DFT results

HSE06 gives a defect pair of a substitutional Ba impurity at the Hf site and a substitutional La impurity at the Hf site in baddeleyite-type hafnium oxide (remark: the host may rearrange around Ba_Hf–La_Hf(0); the host may rearrange around Ba_Hf(0)) an E_bind for (Ba_Hf–La_Hf)⁰ formed from Ba_Hf⁰ + La_Hf⁰ (positive means attraction) of 0.37 eV.

HSE06 gives a defect pair of a substitutional Al impurity at the Hf site and a substitutional Ta impurity at the Hf site in monoclinic HZO in Pc, #7 (ordered alloy) (remark: some electrons of Al_Hf–Ta_Hf(-5) may be the host's own; Al_Hf–Ta_Hf(-5) may not be converged; some electrons of Ta_Hf(-4) may be the host's own) an E_bind for (Al_Hf–Ta_Hf)⁻⁵ formed from Al_Hf⁻¹ + Ta_Hf⁻⁴ (positive means attraction) of -0.21 eV.